First-principles data

crystal & symmetry & system & theory & remark & result \\
\hline
InFeBr6 & P-1 & - & PBEsol & doubtful: the result may have an error that comes from the set-up or the analysis & maximum atom-resolved spin moment 3.678 μB \\
BrCs$_{2}$F$_{5}$KMo & I4mm & biaxially strained by +1.5% in the (001) plane & r2SCAN+D3(BJ)-ATM & - & maximum atom-resolved spin moment 1.951 μB; elastic strain energy 1.782 meV atom⁻¹; average of the two in-plane principal stresses (tension taken as positive) 0.794 GPa \\
stannite-type CuInMn$_{2}$Se$_{4}$ & - & - & PBEsol & - & maximum atom-resolved spin moment 4.001 μB \\
rutile O$_{2}$V & P4$_{2}$/mnm & at p = 10 GPa & HSE12s & - & maximum atom-resolved spin moment 0.875 μB \\
SeV & P6$_{3}$/mmc & uniaxial strain ∥ [0001]: +2% & HSE06 & not the ground state & maximum atom-resolved spin moment 2.743 μB; elastic strain energy 2.919 meV atom⁻¹; uniaxial tensile stress (negative in compression) 2.405 GPa \\
BaFeO$_{6}$S & P312 & - & PBE0 & - & maximum atom-resolved spin moment 1.923 μB \\
Co$_{2}$FeGa$_{4}$ & I4/mmm & - & LDA & - & maximum atom-resolved spin moment 0.000 μB \\
FeTl$_{3}$ & P4$_{2}$/mnm & - & HSE06 & - & maximum atom-resolved spin moment 3.194 μB \\